Al11Co12P in C2/m, no. 12 by r2SCAN meta-GGA -> theoretical density 6.35 g cm⁻³, energy relative to the most stable decomposition products 21 meV atom⁻¹, cohesive energy 4.67 eV per atom, DOS at the Fermi level 0.24 per eV per atom
Mn3Sc2Te3O18 in R32 by r2SCAN+rVV10 (remark: the magnetic order is undecided) -> magnetization M 0.12 μB/atom
Nb2SnSeS4 in P2_1/c, no. 14 by r2SCAN+rVV10 -> theoretical density 4.92 g cm⁻³, energy relative to the most stable decomposition products 28 meV atom⁻¹, cohesive energy 5.03 eV per atom, DOS at the Fermi level 0.40 per eV per atom
Sr32Ge8N31Cl in P1 by r2SCANh -> V/N 18.2 Å3/atom
BeZn3Te4 in Pmn2_1, no. 31 by r2SCAN+rVV10 -> shear modulus μ 28 GPa, elastic modulus 72 GPa
PbBAsO5 in P3_1, no. 144, neutral O vacancy by r2SCAN meta-GGA -> change in total supercell magnetisation on introducing a vacancy 0.00 Bohr magnetons
CoBiGeO5 in Pbam, no. 55 by r2SCAN+U -> V/N 11.2 Å3/atom
TaZr2NaC2O2 in R-3m, no. 166 by r2SCAN meta-GGA -> magnetization M 0.00 μB/atom